crystal; theory; remark; dissociation energy at 0 K [eV]
gas-phase fragmentation of the SiHFCl⁻ anion to Cl⁻ and neutral SiHF; ωB97M-V//ωB97X-D3(BJ); not checked against measurements; 1.84